Crystal & Symmetry & Case & Method & Remark & Result \\
\hline
Mn6InGaC2 & P4/mmm & biaxial ε∥ = -1.5%, (001) plane & MACE-MPA-0 (machine-learned potential) & - & mean atomic volume 12 Å3/atom \\
CdZnC4N4S4 & I-4 & -1.2% [001] uniaxial strain & DFT-PBE & - & computed min. direct gap 3.908 eV \\
LaOH & Fddd & at p = 6 GPa & PET-MAD-S 1.6 (machine-learned potential) & - & mean atomic volume 16 Å3/atom \\
CaPbRu2O6 & Imm2 & - & MACE-MPA-0 (machine-learned potential) & without LO-TO splitting & highest-frequency Γ mode without LO–TO splitting 532 cm^-1 \\
CdMnO2 & R-3m & under biaxial strain of +2.4% in the (0001) plane, other dimensions fixed & AM05 & - & magnetization M 1.2 μB/atom \\
wurtzite AlP & P6_3mc & - & GFN1-xTB (tight binding) & - & mean atomic volume 22 Å3/atom \\
Sn2HfGeN4 & Cm & +1.5% [100] uniaxial strain & DFT-PBE & - & distance from hafnium to the furthest atom in its first coordination sphere 2.094 Å; mean ε_trans -0.323 % \\
trigonal Se & P3_221 & biaxial ε∥ = +0.8%, (0001) plane & PBE+D3(BJ) & - & E_strained − E_unstrained 0.215 meV per atom; mean in-plane stress σ∥ (positive = tensile) 0.240 GPa \\
niningerite (MgS) & - & biaxial ε∥ = +2%, (001) plane & DFT-PBE & - & electron band mass 0.35 m0 \\
Ge4S2TeSe & Pm & - & rVV10 & - & formation energy from the elements -0.3 eV atom⁻¹ \\
WMo3S8 & Pmm2 & +2% biaxial strain in the (010) plane, other dimensions held & PET-OMAD-S+D3(BJ) (machine-learned potential) & - & E_strained − E_unstrained 12.34 meV per atom; mean in-plane stress σ∥ (positive = tensile) 5.790 GPa \\
MoCrO6 & Pm & - & PBE+D3(BJ) & doubtful & a-axis lattice constant 4.244 Å \\